{"formula": "amorphous InGaZnO4", "case": "O atom (bonded to 2 Ga and 1 Zn; 2.99 Å from the defect) at interstitial H (charge -1; as a hydroxyl; nearest metals Ga at 2.2 Å, Zn at 2.3 Å, Ga at 2.7 Å, Ga at 2.7 Å and In at 3.0 Å)", "xc": "r2SCAN", "remark": "not checked against measurements; a learned potential made the glass; metals trap two of the electrons, and in HSE06 such forms are almost never as stable as charge +1; without the cell's charged background, about 0.2 eV higher per unit of positive charge; with the core hole its sign may differ", "initial-state O 1s binding-energy shift (relative to its element's mean in the defect-free film) [eV]": 0.20, "initial-state O 1s binding-energy shift (relative to the same atom without the defect) [eV]": 0.10}